Computed values

Q: What does a mean-field microkinetic model on r²SCAN+rVV10//rev-vdW-DF2 (worse than guessing on published processes) give for thermal ALD of Rh on Rh(111) from Rh(MeCp)(chd), then CH3CH2I, then H2 (doses: 10 Pa for 2 s then 100 Pa for 10 s then 100 Pa for 10 s, with 5 s purges, chd: 1,3-cyclohexadiene) (remark: this model missed its lab check; the model has no sink for the precursor's carbon, so any that stays limits growth; the slab's lower magnetic state isn't used; self-limited growth)?
A: The net growth per cycle (GPC) of Rh at 400 °C is 2.1 atoms/nm².